Zr₈Mn [I4/mmm, #139] was studied in r2SCAN meta-GGA, where its Im ε_inter at ħω = 3 eV equals 15 and its Im ε_inter at ħω = 5 eV equals 7.6.
OsTe2 [Pnnm] was studied in r2SCAN meta-GGA, where its B0 equals 130 GPa.